Calculated properties

We ran r²SCAN on CuNi<sub>3</sub>Ca<sub>2</sub> (R-3m) and found that its C<sub>abs</sub>/V of a small sphere in water (400–700 nm) is 22 μm²/μm³ and its C<sub>abs</sub>/V of a small sphere in water (700–1350 nm) is 4.8 μm²/μm³.

When BiRbCs<sub>2</sub> (P6<sub>3</sub>/mmc) is calculated with r2SCAN+rVV10, the number of electrons in occupied 5p states per Cs atom is 6.0, the occupied Cs 5p band center relative to the valence band maximum is -10.03 eV, the number of electrons in occupied 4p states per Rb atom is 6.0, the occupied Rb 4p band center relative to the valence band maximum is -12.40 eV, the number of electrons in occupied 6s states per Bi atom is 1.8 and the occupied Bi 6s band center relative to the valence band maximum is -8.91 eV.

We ran r2SCAN+rVV10 on MgK<sub>3</sub>Br<sub>5</sub> (I4/mcm) and found that its energy offset between the first and second valence bands is 0.14 eV.

We ran r²SCAN on Zn<sub>4</sub>Pd<sub>2</sub>Ca<sub>3</sub> (C2/m) and found that its formation energy is -0.47 eV atom⁻¹.

When V<sub>2</sub>TlCs<sub>3</sub>Br<sub>9</sub> (C2/m) is calculated with r2SCAN+U+rVV10, the energy above the convex hull is 67 meV per atom, the density is 4.69 g/cc and the SOC-corrected formation energy is -1.448 eV atom⁻¹.

When Ti4InSbN2 (P-6m2) is calculated with r²SCAN, the ε<sub>1</sub> at 633 nm is -1.4 and the ε<sub>2</sub> at 633 nm is 19.

When Ga<sub>3</sub>AuCu<sub>12</sub> (P4/mmm) is calculated with r²SCAN, the ρλ along the worst axis is 10.4 ×10⁻¹⁶ Ω m².

When UCaRbBr<sub>6</sub> (P-31c) is calculated with r2SCAN+U, the number of electrons in occupied 4p states per Rb atom is 6.0, the occupied Rb 4p band center relative to the valence band maximum is -11.28 eV, the number of electrons in occupied 6d states per U atom is 1.7, the number of electrons in occupied 5f states per U atom is 3.2, the occupied U 5f band center relative to the valence band maximum is -0.08 eV and the number of electrons in occupied 4p states per Br atom is 5.5.

We ran r²SCAN on In<sub>2</sub>Rh<sub>4</sub>NiMg (P4/mmm) and found that its average atomic basin volume of magnesium from Bader analysis is 5.2 Å^3, its average atomic basin volume of nickel from Bader analysis is 11.5 Å^3, its average atomic basin volume of rhodium from Bader analysis is 18.6 Å^3 and its average atomic basin volume of indium from Bader analysis is 14.7 Å^3.

We ran r²SCAN on La4AuGa12 (Im-3m) and found that its number of electrons in occupied 5d states per La atom is 2.4, its occupied La 5d band centre relative to E<sub>F</sub> is -2.55 eV, its number of electrons in occupied 4f states per La atom is 0.2, its occupied La 4f band centre relative to E<sub>F</sub> is -1.46 eV, its number of electrons in occupied 5d states per Au atom is 9.5 and its occupied Au 5d band centre relative to E<sub>F</sub> is -5.03 eV.

When Ga<sub>2</sub>CuBa<sub>2</sub> (C2/m) is calculated with r²SCAN, the plasma frequency is 2.44 eV, the root-mean-square Fermi velocity is 3.26 ×10⁵ m/s, the interconnect figure of merit ρλ is 30.1 ×10⁻¹⁶ Ω m², the smallest principal plasma frequency is 2.21 eV, the largest intraband plasma frequency is 2.79 eV and the best-axis ρλ is 25.7 ×10⁻¹⁶ Ω m².

When NpIn<sub>3</sub>F<sub>7</sub> (Cm) is calculated with r²SCAN, the energy above the convex hull is 128 meV per atom, the E<sub>coh</sub> is 4.38 eV atom⁻¹, the density is 5.19 g/cc and the SOC-corrected formation energy is -2.763 eV atom⁻¹.

When Na<sub>2</sub>ZnC<sub>2</sub>O<sub>6</sub> (R-3) is calculated with r²SCAN, the minimum carbon–oxygen bond distance d<sub>min</sub> is 1.29 angstrom, the minimum zinc–oxygen bond distance d<sub>min</sub> is 2.10 angstrom and the minimum sodium–oxygen bond distance d<sub>min</sub> is 2.30 angstrom.

When Cr<sub>2</sub>MoV (F-43m) is calculated with r²SCAN, the saturation magnetization is 0.017 T and the spin polarization of the density of states at the Fermi level is -13 %.

We ran r²SCAN on ScNi4Cu2 (I4/mmm) and found that its unscreened free-electron (Drude) plasma energy is 3.23 eV, its unscreened plasma energy (minimum over polarisation directions) is 3.06 eV, its plasmonic figure of merit −ε′/ε″ at 633 nm is 0.25, its solar absorptivity of the opaque material is 35 %, its daylight transmission at 10 nm thickness is 20 % and its hyperbolic bandwidth is 0.00 eV.

When Tutton salt Tl<sub>2</sub>Mn(SO<sub>4</sub>)<sub>2</sub>·6H<sub>2</sub>O is calculated with r2SCAN+U+rVV10, the rigidity modulus is 9.0 GPa, the Young's modulus is 24.5 GPa, the Poisson's ratio is 0.37, the density is 3.80 g/cc, the bulk modulus B is 29.9 GPa and the universal anisotropy index A^U is 1.4. In experiments on it, the density is 3.685 g/cm³ (Tutton salt (schönite type), single crystal, 293 K).

We ran r²SCAN on SrMgPtAg (R3m) and found that its density of states at the Fermi energy including spin-orbit interaction is 0.34 per eV per atom.

We ran r²SCAN on AlAu<sub>2</sub>Ag<sub>6</sub> (C2/m) and found that its ρλ along the worst axis is 13.4 ×10⁻¹⁶ Ω m².

We ran r²SCAN on CsH<sub>3</sub>P<sub>2</sub>O<sub>7</sub>·H<sub>2</sub>O (P-1) and found that its 24 component of the elastic stiffness tensor in Voigt notation is -2.3 GPa, its 25 component of the elastic stiffness tensor in Voigt notation is -1.1 GPa, its 26 component of the elastic stiffness tensor in Voigt notation is -2.5 GPa, its 34 component of the elastic stiffness tensor in Voigt notation is 4.2 GPa, its 35 component of the elastic stiffness tensor in Voigt notation is -4.9 GPa and its 36 component of the elastic stiffness tensor in Voigt notation is -1.7 GPa.

We ran r²SCAN on SnHf<sub>4</sub>MgC<sub>2</sub> (P-6m2) and found that its computed E<sub>gap</sub> is 0.00 eV.

When Rb2SeI4 (I4/mmm) is calculated with r2SCAN+SOC, the valence-band spin splitting Δ<sub>v</sub> is 0.00 meV, the valence-band spin-splitting constant is 0.00 eV Å, the conduction-electron spin splitting is 0.00 meV and the SOC-induced spin-splitting parameter α (conduction band) is 0.00 eV Å.

When CrMnTe<sub>4</sub> (P2/m) is calculated with r2SCAN+rVV10, the volume per atom is 26.3 Å³ per atom.

We ran r²SCAN on SnAlLa<sub>2</sub> (Amm2) and found that its average atomic basin volume of lanthanum from Bader analysis is 27.6 Å^3, its average atomic basin volume of aluminum from Bader analysis is 29.1 Å^3 and its average atomic basin volume of tin from Bader analysis is 40.1 Å^3.

When AgScY<sub>2</sub>O (P4/mmm) is calculated with r²SCAN, the formation energy is -1.36 eV atom⁻¹.